With MACE-MPA-0+D3(BJ) (machine-learned potential), we obtain for trigonal BiSiTe3 [P-31m] an elastic stiffness coefficient c44 of 16.27 GPa and a Poisson's ratio (Hill) of 0.276. Calculations on the tetragonal BaP4Pd2(100) surface [I4/mmm] (3.4 Å thick film) with rVV10 (remark: doubtful) yield a mean density of states in a window of roughly ±0.2 eV centred on EF of 0.364 states/eV per atom. Calculations on Se substituting for Sb in Al7As5Sb2 [I-4m2] (1 in 4) with r²SCAN+D4 yield a theoretical widest DOS gap near the Fermi level EF of 1.068 eV and a theoretical gap between the highest occupied and lowest unoccupied levels of 0.000 eV. Calculations on the orthorhombic chromium disilicide(001) surface [Fddd] (10.5 Å thick film) with PET-OMat-S (machine-learned potential) yield a surface energy of 1.55 J/m². Calculations on a 2D form of rhombohedral MgO6Si2Sn [R3] (3-layer-thick film) with LDA (remark: doubtful) yield a reciprocal of the direction-averaged inverse hole effective mass of 9.335 m₀. Calculations on a neutral nitrogen-site vacancy (next to 3 Y and 1 Zn) in tetragonal GeN8Y6Zn [P-42m] (32-atom simulation cell) with r2SCAN (remark: doubtful: the moment doesn't fit the electron count, so bands are partly filled on this k-mesh) yield a total spin magnetic moment of the cell of 0.708 μ_B and a maximum atom-resolved spin moment of 0.037 μ_B. Calculations on the monoclinic Ga2O7V2(110) surface [C2/m] (4.9 Å thick film) with SevenNet-0 (machine-learned potential) yield a surface energy of 0.48 J/m². Calculations on neutral antisite germanium on the vanadium sublattice in trigonal GeO8SrV2 [P-3] (36-atom simulation cell) with HSE06 yield a theoretical widest DOS gap near the Fermi level EF of 3.304 eV, a theoretical gap between the highest occupied and lowest unoccupied levels of 1.595 eV, a total spin magnetic moment of the cell of 1 μ_B and a maximum atom-resolved spin moment of 0.698 μ_B. Calculations on monoclinic As7GaIn6 [Cm] with r2SCAN yield a cell length a of 7.412 angstrom, a length of lattice vector b of 4.279 angstrom and a unit-cell parameter c of 24.57 angstrom. With PET-MAD-S 1.6 (machine-learned potential), we obtain for a strontium-for-lanthanum substitution in tetragonal Ca3LaPd4 [P4/mmm] (sublattice concentration 1/4) a substitution energy of 0.45 eV. Calculations on the tetragonal InMg2SnSr(100) surface [I4mm] (11.7 Å thick film) with AM05 (remark: doubtful: the k-mesh, or the interpolation on it, may be too coarse) yield a WF of 2.94 eV. With r2SCAN, we obtain for a 2D form of Au2F8Sn a theoretical widest DOS gap near the Fermi level EF of 2.045 eV and a theoretical gap between the highest occupied and lowest unoccupied levels of 2.045 eV. Calculations on a gallium-for-tellurium substitution in orthorhombic S4SnTe [Pmn21] (sublattice concentration 1/4) with SevenNet-0+D3(BJ) (machine-learned potential) yield a substitution energy of -1.57 eV. With PBEsol, we obtain for F substituting for N in δ′-NbN [P63/mmc] (12.5% F) a mean density of states in a window of roughly ±0.4 eV centred on EF of 0.361 states/eV per atom. With HSE06, we obtain for orthorhombic MgSeTe7Zn7 [Pmm2] a density ρ of 5.249 g/cm³, an average nearest-neighbor distance of 2.622 angstrom, a cell length a of 4.336 angstrom, a length of lattice vector b of 8.655 angstrom, a unit-cell parameter c of 12.26 angstrom and an average bond length from Mg to its 4 closest atoms of 2.693 angstrom. Calculations on the orthorhombic O5RbSr2Ta(010) surface [Immm] (12.5 Å thick film) with r²SCAN+rVV10 yield a theoretical E_gap of 2.38 eV. With r2SCAN, we obtain for Sc3Al5Ir4Co2Ni2 [Pm] an average bond length from Sc to its 8 closest atoms of 2.654 angstrom and an average bond length from Al to its 8 closest atoms of 2.616 angstrom. With LDA, we obtain for the (10-10) surface of Sc3IrRh2Sn3 [P-62m] (6.4 Å film) a mean density of states in a window of roughly ±0.2 eV centred on EF of 0.802 states/eV per atom. Calculations on monoclinic magnesium metavanadate [C2/c] with r2SCAN yield a theoretical smallest direct gap of 3.322 eV. Calculations on a tin-for-beryllium substitution in zinc-blende beryllium selenide [F-43m] (sublattice concentration 1/16) with evGW0@r²SCAN yield a theoretical widest DOS gap near the Fermi level EF of 1.618 eV and a theoretical gap between the highest occupied and lowest unoccupied levels of 1.558 eV. Experiment gives undoped BeSe (adamantine, F-43m) a band gap of 4.3 eV (300 K). Calculations on monoclinic Ge8S3Se5 [Pm] with HSE06 yield a theoretical widest DOS gap near the Fermi level EF of 1.463 eV and a theoretical gap between the highest occupied and lowest unoccupied levels of 1.463 eV. With LDA, we obtain for monoclinic GePtSiZr2 [C2/m] a mean density of states in a window of roughly ±0.4 eV centred on EF of 0.482 states/eV per atom. Calculations on tetragonal IrPdSnZn [I-4m2] with MS0 yield a mean density of states in a window of roughly ±0.2 eV centred on EF of 0.314 states/eV per atom and a Fermi-surface average of vF of 7.580 10⁵ m/s. With PBEsol, we obtain for a strontium-for-lanthanum substitution in rhombohedral FeLa2O6Zn [R-3] (sublattice concentration 1/8) (remark: doubtful) a substitution energy of 1.92 eV. With HISS, we obtain for the trigonal CrF6Tl2(11-20) surface [P-3m1] (8.7 Å thick film) a maximum atom-resolved spin moment of 1.756 μ_B. Calculations on neutral antisite selenium on the tellurium sublattice (site 3 of 5) in monoclinic Sb4SeTe5 [Cm] (30-atom simulation cell) with HSE06+D3 yield an average outward movement of the atoms coordinating the defect site of -0.081 angstrom and a largest host-atom relaxation distance of 0.097 angstrom. Calculations on the monoclinic O6ThTiZr(010) surface [Cm] (5.8 Å thick film) with HISS (remark: doubtful: it includes the strain energy of another functional's geometry) yield a surface energy of 1.14 J/m². Calculations on the (11-20) surface of Cu2Sb3 [R-3c] (14.0 Å film) with HSE06 (remark: doubtful) yield a mean density of states in a window of roughly ±0.2 eV centred on EF of 0.292 states/eV per atom. With r2SCAN, we obtain for neutral antisite platinum on the tungsten sublattice in tetragonal Nb6PtW [I4/mmm] (32-atom simulation cell) a mean density of states in a window of roughly ±0.4 eV centred on EF of 0.794 states/eV per atom. Calculations on a 2D form of hexagonal FGT [P63/mmc] (1-layer) with rVV10 yield a mean density of states in a window of roughly ±0.2 eV centred on EF of 0.687 states/eV per atom, a spin polarization near the Fermi level of 5.26 % and a maximum atom-resolved spin moment of 2.491 μ_B. Calculations on a potassium-for-strontium substitution in orthorhombic Ba2Ge6Sr [Immm] (sublattice concentration 1/4) with HSE06 yield a mean density of states in a window of roughly ±0.4 eV centred on EF of 0.219 states/eV per atom. Calculations on the (100) surface of YPd7Si2 [I4/mmm] (6.0 Å film) with HSE06 yield a WF of 4.38 eV.